Computed values

trigonal SnGa₂Cu₂ in P-3m1 / DFT-PBEsol / density of states within about 0.2 eV of the Fermi energy 0.339 states/eV per atom / directionally averaged bare plasma frequency 8.366 eV / ω_p (basal plane) 8.022 eV / ω_p ∥ c 9.013 eV / ρ_0λ averaged over transport directions 8.416 10⁻¹⁶ Ω m² / (ρλ)_ab 9.023 10⁻¹⁶ Ω m²
tetragonal CrWZr₄ in P4/mmm / DFT-r2SCAN / density of states within about 0.2 eV of the Fermi energy 1.234 states/eV per atom / spin polarization around the Fermi energy 4.47 % / maximum spin magnetic moment on a single atom 3.350 Bohr magnetons
cubic CuNi₄Ti in F-43m / DFT-HSE06 (remark: doubtful) / density of states within about 0.2 eV of the Fermi energy 0.400 states/eV per atom
Sc2RhSn in P4/mmm / DFT-r2SCAN / density of states within about 0.2 eV of the Fermi energy 0.511 states/eV per atom / average v_F 4.437 10⁵ m/s / directionally averaged bare plasma frequency 4.144 eV / ω_p (basal plane) 3.993 eV / ω_p ∥ c 4.431 eV / ρ_0λ averaged over transport directions 15.62 10⁻¹⁶ Ω m²